LC-ωPBE-D3(BJ)/SMD//B3LYP-D4 gives SiF3-SiF3 as a silicon cluster model, Si-Si bond oxidized by H2O2(aq) (with 3 extra water molecules treated explicitly, 1 mol L⁻¹ etchant, oxidation via a multistep mechanism) (remark: this method missed its lab check; no saddle was found, so a constrained structure stands in for it) a ΔG(isolated reactants → TS6) at 25 °C with the Si-O bond breaking in TS6 of 2.9 kJ/mol.
ωB97M-V/SMD//B3LYP-D4 predicts that Si-N bond breaking in silicon nitride (modeled by the cluster Si(NH2)3-N(SiH3)2) by an aqueous etchant of HF plus H3PO4 (3 more waters included explicitly, 1 mol dm⁻³ etchant with its components already associated, proceeds associatively) (remark: this method missed its lab check; in ωB97M-V/SMD it lies below a neighboring minimum, so is no barrier from that side) has a ΔG_TS6 relative to the separated reactants, H-transfer step, 25 °C of -67.6 kJ/mol.